Computed values

compound; space group; system; functional; remark; result
HfNb2TiO8; Pmmm; -; DFT-PBE; -; mean density of states in a window of roughly ±0.4 eV centred on EF 0.409 states/eV per atom
Ti-Nb-Ru-Al compound TiNbRu4Al2; R-3m; Zn_Al defect, 25% Zn-doped; DFT-PBE; doubtful; mean density of states in a window of roughly ±0.4 eV centred on EF 0.577 states/eV per atom
ZrWC (zirconium tungsten carbide); P3m1; -; DFT-PBE; -; mean density of states in a window of roughly ±0.4 eV centred on EF 0.566 states/eV per atom
MoSi4C5; P3m1; N_C defect (site 5 of 5), 5% N-doped; GFN1-xTB (tight binding); -; mean density of states in a window of roughly ±0.4 eV centred on EF 0.329 states/eV per atom
CoNiSi4; R-3m; neutral Co-on-Si antisite (4-fold site), 24-atom cell; DFT (LDA); -; "mean density of states in a window of roughly ±0.4 eV centred on EF 0.402 states/eV per atom; spin polarization P close to the Fermi level -8.79 %; total spin magnetic moment of the cell 1.411 μB; largest local magnetic moment (spin contribution) 0.962 μB"
WMo3N4; P-6m2; P substituting for N (next to 3 Mo and 3 W), 1 in 16; DFT-PBEsol; -; mean density of states in a window of roughly ±0.4 eV centred on EF 0.420 states/eV per atom
Al4P2S3; P-6m2; -; DFT-PBE; doubtful; mean density of states in a window of roughly ±0.4 eV centred on EF 0.185 states/eV per atom
Ti2CuAl; Cmmm; neutral Cu vacancy, 32-atom cell; DFT-PBEsol; -; mean density of states in a window of roughly ±0.4 eV centred on EF 1.025 states/eV per atom
Sr3Zn4Sb4 (strontium zinc antimonide); Immm; -; revPBE; -; mean density of states in a window of roughly ±0.4 eV centred on EF 0.343 states/eV per atom
Cd-Sn compound Cd5Sn; R32; V_Cd^{0} defect (next to 10 Cd and 2 Sn), 24 atoms/cell; DFT (LDA); doubtful; mean density of states in a window of roughly ±0.4 eV centred on EF 0.354 states/eV per atom
β-Nb2N; P-31m; neutral N vacancy (site 1 of 2), 27-atom cell; DFT-PBE; -; mean density of states in a window of roughly ±0.4 eV centred on EF 0.518 states/eV per atom
TiWSi4 (titanium tungsten silicide); F222; -; PW91; -; mean density of states in a window of roughly ±0.4 eV centred on EF 0.345 states/eV per atom